Calculated properties

Mg₂TiRh₃ (space group P-3m1)
functional: r2SCAN
volume: 14.5 Å³/atom

SiAs₄Se₈ (space group F-43m)
functional: HSE06+D3
net magnetic moment: 0.00 μB/atom